Within r2SCAN meta-GGA, SnZr3O8 (P-43m) (remark: signs depend on the cell's orientation) is found to have a Pockels coefficient (r41) of 3.08 pm/V.
Conduction-band electrons in NaBr·2H2O (P2_1/c) was studied in HSE06 + SOC, where its Seebeck coefficient at 900 K (doping 1e+18 per cm³) equals -528 μV/K, its Seebeck coefficient at 900 K (doping 1e+19 per cm³) equals -331 μV/K and its Seebeck coefficient at 900 K (doping 1e+20 per cm³) equals -152 μV/K.
Within r2SCAN+U, Rb2MnO4 (Pnma) is found to have a mean phonon frequency (Rb) of 80 cm-1, a mean phonon frequency (Mn) of 397 cm-1 and a mean phonon frequency (O) of 392 cm-1.
Zn2Ga2O5 (R3m) was studied in r2SCAN meta-GGA, where its powder d equals 0.96 pm/V, its largest d with pump and harmonic polarised alike equals 1.37 pm/V and its Miller ratio equals 0.034 pm/V.
MnCuLaSe3 (P2_1/m) was studied in r2SCAN meta-GGA, where its mean on site force constant (La) equals 102 N/m, its mean on site force constant (Cu) equals 61 N/m, its mean on site force constant (Mn) equals 50 N/m and its mean on site force constant (Se) equals 91 N/m.
Sn2CoO5 (Cmcm) (at 300 K) was studied in r2SCAN+U, where its frequency below which heat is carried (50%) equals 59 cm-1 and its frequency below which heat is carried (90%) equals 190 cm-1.
Sr4RhNbO8 (Cmmm) was studied in r2SCAN meta-GGA, where its static dielectric constant equals 19.
Electrons in BaSr3Ge2 (Pmc21) was studied in HSE06 + SOC, where its highest power factor over relaxation time (with a coefficient of at least 100 microvolt per K, 300 K) equals 2.2 ×10¹⁰ W/(m K² s), its highest power factor over relaxation time (with a coefficient of at least 100 microvolt per K, 600 K) equals 6.0 ×10¹⁰ W/(m K² s) and its highest power factor over relaxation time (with a coefficient of at least 100 microvolt per K, 900 K) equals 21 ×10¹⁰ W/(m K² s).